DFT results

Formula & Space group & Case & Functional & Result \\
\hline
MgSc2B6 & - & (10-10)-oriented film, about 14 Å thick ({11-20} on the underlying hexagonal axes), with Y for the outermost Sc & DFT-PBEsol & mean nearest-neighbor separation 1.975 Å; thickness between the outermost atoms 13.00 Å; substituent–host NN distance in the slab 2.618 Å \\
InAl3As3Sb (11-20) surface & P3m1, no. 156 & 4.2 Å film & hybrid DFT (HSE06) & mean nearest-neighbor separation 2.454 Å; extent of the slab's atomic coordinates along the surface normal 2.868 Å; min. internuclear distance 2.394 Å \\